Simulation summary

Q: What does ωB97X-D3(BJ) give for the abstraction reaction Ga(CH3)3 + Br → Ga(CH2)(CH3)2 + HBr in the gas phase?
A: The Hirshfeld partial charge on the Ga atom of the first product is 0.49 e, the r_Br–H (new bond in product 2) is 1.42 Å, the Mayer's bond order for the new bromine-hydrogen bond in the second-listed product is 0.99 and the Hirshfeld atomic charge of Br in the second reaction product is -0.10 e.